Q: What does SevenNet-0 (machine-learned potential) give for Tb2O3 (space group P-3m1)?
A: The E_form is -3.55 eV/atom.
When Tb2O3 (cubic, Ia-3) is measured, the formation enthalpy is -1865.2 kJ/mol (298 K).

Task: estimate the hybrid DFT (HSE06) result for P incorporated on the O sublattice (4-fold site) in O3 V1 Zn1 (space group No. 63) (1 out of 18) (remark: doubtful).
Answer: computed largest energy gap near the Fermi level 1.775 eV